First-principles data

Crystal & System & Method & Remark & Calculated mean energy of the second-lowest I p level in the gap (above the valence band edge) [eV] & Calculated bottom of the second-lowest I p level in the gap (above the valence band edge) [eV] & Calculated top of the second-lowest I p level in the gap (above the valence band edge) [eV] & Filling of the second-lowest I p level in the gap [%] & Share on I of the second-lowest I p level in the gap [%] \\
\hline
I-doped In$_{2}$O$_{3}$ (Ia-3, 9.5×10²⁰ cm⁻³, 2.08% of O sites substituted) & periodic array of neutral dopants, at the undoped r2SCAN lattice, no spin-orbit coupling & HSE06 on r²SCAN geometries & not checked against measurements & 0.68 & 0.67 & 0.70 & 100 & 27 \\